Simulation summary

r2SCAN meta-GGA gives AgCuGeTe4Zn [No. 82] (+2% biaxial strain in the (001) plane) a strain normal to the (001) plane of -2.516 %. r2SCAN meta-GGA predicts that SnTi6Zn [No. 123] (-0.75% biaxial strain in the (001) plane) has a strain normal to the (001) plane of 0.784 %. GGA-PBEsol gives Fe2PdPtTe8 [No. 12] (+1% biaxial strain in the (001) plane) a strain normal to the (001) plane of -0.763 %. GGA-PBEsol gives FePt3 [No. 139] (-0.75% biaxial strain in the (001) plane) a strain normal to the (001) plane of 0.919 %. r2SCAN meta-GGA predicts that W5Ge3 [I4/mcm] (-3% biaxial strain in the (001) plane) has a strain normal to the (001) plane of 3.511 %. r2SCAN meta-GGA gives Sr2Pd4As3 [I-4m2] (+1% biaxial strain in the (001) plane) a strain normal to the (001) plane of -0.883 %. r2SCAN meta-GGA predicts that BaCu2SnGe [I4mm] (+1.2% biaxial strain in the (001) plane) has a strain normal to the (001) plane of -1.183 %. r2SCAN meta-GGA predicts that GeRh2SiSr2 [No. 99] (-1% biaxial strain in the (001) plane) has a strain normal to the (001) plane of 1.252 %. GGA-PBEsol gives CoPt7 [No. 139] (-0.8% biaxial strain in the (001) plane) a strain normal to the (001) plane of 0.971 %. r2SCAN meta-GGA predicts that SrPd2SnP [I4mm] (+1.2% biaxial strain in the (001) plane) has a strain normal to the (001) plane of -1.385 %. HSE06 hybrid DFT gives BaIrK2O4 [No. 119] (-1% biaxial strain in the (001) plane) a strain normal to the (001) plane of 0.616 %. GGA-PBEsol predicts that BiSbU [No. 129] (+3.6% biaxial strain in the (001) plane) has a strain normal to the (001) plane of -1.870 %. GGA-PBEsol gives Mn3Ir [I4/mmm] (+1.2% biaxial strain in the (001) plane) a strain normal to the (001) plane of -1.158 %. r2SCAN meta-GGA gives Mo3Pt2W3 [No. 115] (-1.2% biaxial strain in the (001) plane) a strain normal to the (001) plane of 1.734 %. r2SCAN meta-GGA gives N3Ti2Y [No. 139] (-1% biaxial strain in the (001) plane) a strain normal to the (001) plane of 0.543 %. r2SCAN meta-GGA gives AlNbW6 [No. 123] (+1.6% biaxial strain in the (001) plane) a strain normal to the (001) plane of -1.669 %.